Calculated properties

With DFT (r2SCAN), we obtain for EuMgPb (space group Pnma, #62) a shortest Mg–Pb bond length of 2.96 angstrom and a shortest Eu–Pb bond length of 3.38 angstrom.